compound  symmetry  case  theory  remark  result
HfZr2Pt3Ni3Zn3  Imm2, orthorhombic  -  DFT (PBEsol)  -  mean atomic volume 15.0 A^3/atom
Sc3W2Se  Immm, orthorhombic  -  DFT (r2SCAN)  -  mean atomic volume 19.8 A^3/atom
Nb5Mo3  P4/mmm, tetragonal  pressurized to 4.5 GPa  hybrid DFT (HSE06)  -  DOS near EF (about ±0.2 eV) 0.682 states/eV per atom
NbVF6  I4/mmm, tetragonal  -  hybrid DFT (HSE06)  doubtful  calculated Eg 2.19 eV